potassium yttrium telluride (KYTe2) [#166], (10-10) surface plane, film thickness 5.1 Å by DFT-r2SCAN => electron affinity 3.15 eV
(010) AsIn2P surface [#26], film thickness 14.6 Å by DFT-HSE06 => electron affinity 3.99 eV
cadmium sulfide (CdS) [#136], (001) surface plane, film thickness 10.4 Å by optB88-vdW => electron affinity 4.53 eV [measured: CdS (P63mc): electron affinity = 4.5 eV (approximate value)]
Ge5Si [C2/m], (110) surface, 7.6 Å film, hydrogen-capped by DFT-r2SCAN => electron affinity 2.91 eV
CuSnBiSe3 [P21/m], (001) surface, 8.8 Å film by DFT-r2SCAN => electron affinity 3.82 eV
BaPo [Fm-3m], (110) surface, 10.0 Å film by sX-LDA => electron affinity 2.64 eV
(11-20) MgPb2S2Se surface [#156], film thickness 4.1 Å by r2SCAN+rVV10 => electron affinity 2.68 eV
(001) AsPtSb surface [#198], film thickness 12.4 Å by DFT-r2SCAN => electron affinity 4.80 eV
GeMgO3 [#11], sheet, 2-layer by HSE06+D3 => electron affinity 3.74 eV
Ga2SeS, sheet by DFT-HSE06 => electron affinity 3.37 eV
Zr2CoS4 [Cm], (010) surface, 3.6 Å film by DFT-r2SCAN => electron affinity 4.47 eV
(100) Mg5Se4Te surface [#119], film thickness 8.6 Å by rVV10 => electron affinity 3.72 eV
(010) Ga3NP2 surface [#44], film thickness 21.9 Å by DFT (LDA) => electron affinity 5.15 eV
scandium bismuth oxide (ScBiO3) [#14], (001) surface plane, film thickness 15.0 Å by HISS => electron affinity 1.92 eV
manganese palladium oxide (MnPd2O6) [#162], sheet, 1L by DFT-HSE06 => electron affinity 6.02 eV
bismuth indium selenide (BiInSe3) [#62], (010) surface plane, film thickness 6.1 Å by HSE12s (remark: doubtful: the step to a band edge, which was taken from another method's bands, may not hold here) => electron affinity 3.83 eV
rubidium calcium tin selenide (Rb2CaSn2Se4) [#12], (010) surface plane, film thickness 8.3 Å by DFT-PBEsol => electron affinity 3.17 eV
(11-20) AuBa2IO2 surface [#166], film thickness 4.3 Å by sX-LDA => electron affinity 1.48 eV
titanium sulfide (TiS2) [#12], sheet, 1L by HSE06+D3(BJ) (remark: doubtful: this k-mesh is coarse for a metal) => electron affinity 5.51 eV
magnesium mercury sulfide (Mg2HgS3) [#43], (010) surface plane, film thickness 18.2 Å by optB88-vdW => electron affinity 4.60 eV
SrAgP [P63/mmc], (11-20) surface, 8.7 Å film by HISS => electron affinity 2.76 eV
(11-20) Cd4SeTe4Zn surface [#160], film thickness 8.9 Å by DFT (LDA) => electron affinity 4.14 eV
ZnGeN2 [I-42d], (110) surface, 8.0 Å film by DFT-HSE06 => electron affinity 3.88 eV
MgV2O6 [C2/c], (001) surface, 8.1 Å film by PBEsol+U => electron affinity 5.03 eV
magnesium zinc nitride (MgZn2N2) [#164], (10-11) surface plane, film thickness 5.1 Å by HSEsol => electron affinity 3.10 eV
SnPt3S8, neutral Sn-on-Pt antisite (site 1 of 2) in a sheet, 36-atom cell by HSE03+SOC => electron affinity 4.42 eV
sodium titanium oxide (Na2TiO3), (001) film, roughly 8 angstroms thick by DFT-HSE06 => electron affinity 1.21 eV
silver gallium sulfide (AgGaS2) [#33], (010) surface plane, film thickness 7.9 Å by DFT-r2SCAN => electron affinity 3.97 eV
(110) La2OSe2 surface [#36], film thickness 4.0 Å by PBEsol+D3(BJ) => electron affinity 2.25 eV
cesium cadmium indium phosphide (CsCdInP2) [#12], (100) surface plane, film thickness 13.7 Å by DFT-r2SCAN => electron affinity 2.64 eV
CsNa2H2F [Immm], (010) surface, 9.2 Å film by DFT-PBEsol => electron affinity 0.82 eV
(010) AsGaInSb surface [#8], film thickness 8.6 Å by DFT-PBEsol => electron affinity 3.91 eV